DFT results

DFT-PBE predicts that Cr4Al13As4 in F-43m has a formation energy per atom of -0.10 eV/atom.

PET-OMat-S (machine-learned potential) predicts that ordered Ga<sub>0.5</sub>Al<sub>0.5</sub>Sb in F-43m, no. 216 has a formation energy per atom of -0.14 eV/atom.

DFT-PBE predicts that MgZnAl4Te8 in F-43m has a formation energy per atom of -0.45 eV/atom.

PET-OMat-S (machine-learned potential) predicts that CdKI<sub>3</sub> in Pm-3m, no. 221 has a formation energy per atom of -0.97 eV/atom.

DFT-PBEsol gives Pb2SrP2O8 in R-3m a formation energy per atom of -2.31 eV/atom.

PET-OMat-S+D3(BJ) (machine-learned potential) predicts that zinc tin nitride in Ima2, no. 46 has a formation energy per atom of -0.05 eV/atom.

DFT (LDA) predicts that InAlN2 in P3m1 (remark: doubtful: it includes the strain energy of another functional's geometry) has a formation energy per atom of -0.82 eV/atom.

MACE-MPA-0 (machine-learned potential) predicts that ordered Hf<sub>0.25</sub>Ti<sub>0.75</sub>N in Pm-3m, no. 221 has a formation energy per atom of -1.77 eV/atom.

PBE+D3(BJ) predicts that ZnGePAs in I2<sub>1</sub>2<sub>1</sub>2<sub>1</sub>, no. 24 (remark: doubtful: it includes the strain energy of another functional's geometry) has a formation energy per atom of -0.15 eV/atom.

DFT-PBE gives ordered Co<sub>2</sub>Ti<sub>0.5</sub>Zr<sub>0.5</sub>Si<sub>2</sub> in C2/m, no. 12 (remark: doubtful: it includes the strain energy of another functional's geometry) a formation energy per atom of -0.68 eV/atom.

rev-vdW-DF2 predicts that BiLuNaI in P4/mmm, no. 123 (remark: doubtful: it includes the strain energy of another functional's geometry) has a formation energy per atom of -0.97 eV/atom.

DFT-PBE gives Ru<sub>2</sub>CuAg in Pmmm, no. 47 (remark: doubtful: it includes the strain energy of another functional's geometry) a formation energy per atom of 0.56 eV/atom.

DFT-r2SCAN gives InSc<sub>4</sub>LaN<sub>6</sub> in C2/m, no. 12 a formation energy per atom of -1.62 eV/atom.

MS2 predicts that ordered Zr<sub>2</sub>In<sub>0.5</sub>Al<sub>0.5</sub>C in P-6m2, no. 187 (remark: doubtful: it includes the strain energy of another functional's geometry) has a formation energy per atom of -0.76 eV/atom.

DFT-PBEsol gives Hf<sub>5</sub>CN<sub>4</sub> in R-3m, no. 166 a formation energy per atom of -1.81 eV/atom.

DFT-PBE gives B2 RuV in Pm-3m, no. 221 a formation energy per atom of -0.23 eV/atom.